First-principles data

* Co→Al substitution (Co in place of Al) at the Σ3 (112)[1$\bar{1}$0] symmetric tilt GB in CsCl-structure RuAl, Al-site substitution at the site of greatest compression, GB area per solute 0.87 nm²: r²SCAN (remark: not checked against measurements; the host has moments that may be an artifact) solute binding energy relative to a substitutional site in bulk RuAl, negative if bound -0.08 eV